r²SCAN gives Pb₆(BAs₄O₁₆)(AsO₄) [P4̄] a conduction-band effective mass parallel to the ab plane of 0.85 m₀ and an electron effective mass along c of 2.1 m₀. r²SCAN predicts that Ag₂Zn(CO₃)₂ [C2/m] has an electron effective mass along b of 0.42 m₀, an electron effective mass me* at 12° from a of 0.51 m₀ and an effective electron mass at 12° to the ab-plane normal of 0.82 m₀. r²SCAN gives stannite copper zinc silicon selenide a conduction-band effective mass parallel to the ab plane of 0.13 m₀ and an electron effective mass along c of 0.16 m₀. r²SCAN gives KSrB₅O₉ [P2₁/c] an electron effective mass along b of 0.52 m₀, an effective electron mass at 3° to the [101] direction of 0.67 m₀ and an electron effective mass me* at 26° from a of 0.74 m₀. r²SCAN+U gives Li3MnV(PO4)2F2 [P-1] an effective electron mass in the a direction of 1.8 m₀. r²SCAN predicts that Al₈O₅(BO₄)(BO₃)₃ [C2/m] has an effective electron mass in the a direction of 0.55 m₀, an electron effective mass along b of 0.58 m₀ and an electron effective mass along c of 0.83 m₀. r²SCAN gives niobium dioxyfluoride [P2₁2₁2₁] an electron effective mass along c of 1.5 m₀, an effective electron mass in the a direction of 1.5 m₀ and an electron effective mass along b of 1.6 m₀. r²SCAN+rVV10 gives Ba5Sb2OS [P4/mmm] a conduction-band effective mass parallel to the ab plane of 0.22 m₀ and an electron effective mass along c of 0.99 m₀. r²SCAN+U gives sodium iron double molybdate [C2/c] an effective electron mass in the a direction of 2.0 m₀ and an electron effective mass along b of 6.2 m₀. r²SCAN predicts that KAg2PS4 [I-42m] has a conduction-band effective mass parallel to the ab plane of 0.25 m₀ and an electron effective mass along c of 0.33 m₀. r²SCAN+rVV10 gives C₁₅H₁₃ClN₂O₃ [P1̄] an effective electron mass at 20° to the [110] direction of 1.6 m₀, an electron effective mass me* at 26° from a of 3.8 m₀ and an effective electron mass at 19° to the ab-plane normal of 4.7 m₀. r²SCAN predicts that CuGeF₆ [P1̄] has an effective electron mass in the a direction of 9.0 m₀. r²SCAN+rVV10 gives CH₆N₆O [P2₁/c] an electron effective mass along b of 2.8 m₀ and an electron effective mass along c of 16 m₀. r²SCAN+U predicts that nickel orthotellurate [P2₁/c] has an effective electron mass at 14° to the ab-plane normal of 0.35 m₀, an electron effective mass me* at 14° from a of 0.39 m₀ and an electron effective mass along b of 0.41 m₀. r²SCAN+rVV10 gives Ag₃TeI [R3] a conduction-band effective mass parallel to the ab plane of 0.46 m₀ and an electron effective mass along c of 0.18 m₀. r²SCAN gives Ca3ZnO4 [Pmn21] an effective electron mass in the a direction of 0.39 m₀, an electron effective mass along b of 0.41 m₀ and an electron effective mass along c of 0.50 m₀.